First-principles data

wurtzite GaN with Y on 33.3% of the cation sites ((0001) film at -3% biaxial strain, one quasi-random Ga32Y16N48 cell, single domain) was studied in r2SCAN+rVV10 (remark: not checked against measurements), where its elastic stiffness C11 equals 234 GPa, its elastic stiffness C12 equals 130 GPa, its elastic stiffness C13 equals 127 GPa, its elastic stiffness C33 equals 267 GPa and its elastic stiffness C44 equals 39 GPa.
Within r2SCAN+rVV10//rev-vdW-DF2, Ru(CH3C(O)CHC(CH2)O)(acac)(CO)2 adsorbed on Ru(0001) (acac: acetylacetonate) (remark: the same calculation in rev-vdW-DF2 missed its lab check) is found to have an E_form using solid Ru and CH₄, H₂O and H₂ gases as references of 11.43 eV.
Within r2SCAN+rVV10 on r2SCAN geometries, an added lithium atom in amorphous silicon oxycarbide with 9% C and no H (midgap Fermi level) (remark: not checked against measurements; the glass is a bond-switching model) is found to have a most stable charge state of 1 e.
Within r2SCAN on HSE06 geometries, Zn at the In position neighboring a H interstitial in c-indium(III) oxide (charge +1, spin 1/2, on the In site with 6 O at a mean 2.19 Å, about C1 symmetry, nucleus: In with 6 O at 2.14 to 2.21 Å, 2.16 Å from the atom with the most spin) is found to have a NQCC of ¹¹⁵In of -79.0 MHz and an integrated spin magnetization in the atom's Voronoi volume of -0.009 electrons.